DFT (r2SCAN) run on near-interfacial V_In defect containing 3 added H atoms, a-Al2O3 on a-In3GaZn2O8, 2.3 Å deep in a-In3GaZn2O8, measured from interface 1 (remark: one site in one model; shallow levels aren't counted) finished: stable charge with the Fermi level at the VBM of amorphous In3GaZn2O8 = 2 e, stable charge with the Fermi level at the CBM of amorphous In3GaZn2O8 = 0.00 e
TASK run on O-vacancy defect near the interface of an amorphous HfO2 film on amorphous In3GaZn2O8, 0.5 Å from interface 1 in a-In3GaZn2O8, coordinated by 1 Ga, 1 Hf and 1 Zn (remark: one site in one model; shallow levels aren't counted; a lower structure may be missing) finished: stable charge with the Fermi level at the VBM of amorphous In3GaZn2O8 = 2 e, stable charge with the Fermi level at the CBM of amorphous In3GaZn2O8 = 0.00 e